Calculated properties

compound & space group & system & method & remark & result \\
\hline
4H-SiC & P63mc & B on C's site next to interstitial O, 4H polytype, charge +2, spin 1/2, on the quasi-cubic site of C, about Cs symmetry, nucleus: Si with 4 C at 1.88 to 1.90 Å, 2.91 Å from the atom with the most spin & r2SCAN on HSE06 geometries & - & net spin on the atom (in its Voronoi cell) 0.007 electrons \\
H/Si(100)-(2×1) (1 H per dimer atom) vs a-SiO$_2$ (OH density 4.1 nm⁻²) & - & initial uptake of tricarbonyl(trimethylenemethane)ruthenium after the inhibitor trimethoxy(propyl)silane (100 Pa; a layer with a one-molecule gap in each cell wherever it stays), precursor gas at 10 Pa & transition-state theory on rev-vdW-DF2//r2SCAN+rVV10 (no better than guessing on published processes) & this method missed its lab check on sticking probabilities; first steps on ideal surfaces, not a film's selectivity; one patch of a glass that a learned potential made; the limits are for a further step that takes 1 s or no time; the reference surface relaxed to a lower form; the slab has a lower form; this approach missed its lab check on selectivity; uptake on H-terminated Si is rough & lower limit of log10 of the uptake rate on H-terminated Si over that on SiO2 (250 °C) -6.9; lower limit of log10 of the uptake rate on H-terminated Si over that on SiO2 (350 °C) -6.5; upper limit of log10 of the uptake rate on H-terminated Si over that on SiO2 (250 °C) -4.6; upper limit of log10 of the uptake rate on H-terminated Si over that on SiO2 (350 °C) -1.4 \\
Sr2Nb5O9 & P4/mmm & r2SCAN structure & LAK & - & ballistic conductance per area (across the (001) plane) 0.0705 ×10¹⁵ S/m²; ballistic conductance per area (across the (100) plane) 0.311 ×10¹⁵ S/m²; ballistic conductance per area (across the (110) plane) 0.287 ×10¹⁵ S/m²; ballistic conductance per area (across the (101) plane) 0.294 ×10¹⁵ S/m²; ballistic conductance per area (across the (111) plane) 0.281 ×10¹⁵ S/m² \\
hexagonal LaCuSn & P6$_3$/mmc & after r2SCAN structural relaxation & r²SCAN & - & product ρλ of resistivity and mean free path (constant mean free path, along a) 50.9 ×10⁻¹⁶ Ω m²; product ρλ of resistivity and mean free path (constant mean free path, along c) 135 ×10⁻¹⁶ Ω m²; product ρλ of resistivity and mean free path (constant mean free path, from the conductivity's mean over directions) 64.3 ×10⁻¹⁶ Ω m² \\
Cu(acac)2 adsorbed on Al-terminated θ-CuAl2(001) precovered with 1.1 acac per nm² & - & 1.83 nm² cell, acac: acetylacetonate & rev-vdW-DF2 & this method missed its lab check on clean surfaces; it may split as it lands & adsorption energy (negative if bound) -4.83 eV \\
gallium nitride & - & N-site H & r2SCAN with HSE06 band edges & the host's gap may be too narrow & transition level above valence band (+2/0) 2.17 eV; transition level below conduction band (+2/0) 1.04 eV \\
gas-phase reaction InEt3 + H2S → InEt2(SH) + C2H6 & - & - & ωB97M(2)//PBE0-D3(BJ) & not checked against measurements & reaction enthalpy at 298 K -138.7 kJ/mol \\
oxygen-deficient Al-doped rutile TiO$_2$ (2 Ti-site Al and 1 O vacancy in 16 f.u.) & - & lowest arrangement found, (001) film clamped to the lattice of RuO2, space group Fmm2, the ideal rutile cell's axes a ≤ b, single domain at 0 K and fixed strain & r2SCAN+rVV10 with PBEsol's Born charges and ε∞ & this method missed its lab check; the rutile cell can't hold a distortion that may lower it; functionals disagree over twofold along one direction; functionals disagree on whether it's polar; the cell is polar, so this may be a frozen ferroelectric's response; undoped rutile TiO2 comes out much too soft & lowest principal static permittivity 57.6; middle principal static permittivity 76.9; highest principal static permittivity 323 \\
SrNi2Sb2 & I4/mmm & r2SCAN structure & HSE06 + Boltzmann transport with a constant mean free path & the same calculation in r2SCAN missed its lab check & ordinary weak-field Hall coefficient at 295 K (negative if electron-like) (field along a) 1.71 ×10⁻¹⁰ m³/C; ordinary weak-field Hall coefficient at 295 K (negative if electron-like) (field along c) -0.573 ×10⁻¹⁰ m³/C; ordinary weak-field Hall coefficient at 295 K (negative if electron-like) (averaged over directions) 0.946 ×10⁻¹⁰ m³/C \\
Ru(tmm)(CO) adsorbed on Ru(10-15) & - & tmm: trimethylenemethane & rev-vdW-DF2 & - & shortest bond from adsorbate Ru to surface Ru 2.53 Å; shortest bond from adsorbate C to surface Ru 2.06 Å; longest Ru-C bond length within the adsorbate 2.13 Å; longest C-C bond length within the adsorbate 1.46 Å; C-O bond length within the adsorbate 1.19 Å \\
OH-terminated amorphous HfO$_2$ (6.7 OH nm⁻²) & - & reaction [C6H6N]* + HfCl4 → Cl* + [C6H6N]HfCl3 at a full inhibitor layer of aniline (bound by aniline + OH* → C6H6N* + H2O; 4.2 per nm²), 1.19 nm² supercell & optB88-vdW//r2SCAN+rVV10 & not checked against measurements; one patch of a glass that a learned potential made & reaction energy (from the separated reactants to the adsorbed products) -0.92 eV; reaction energy (from the separated reactants to the separated products) 0.13 eV \\
InAs (F-43m) with Ge on 6.25% of the As sites (1.1×10²¹ cm⁻³) & - & periodic array of neutral dopants, at the undoped r2SCAN+rVV10 lattice & r²SCAN & not checked against measurements & change from spin-orbit coupling in the Fermi level's depth in the band (undoped host with as many holes in rigid bands) 0.102 eV \\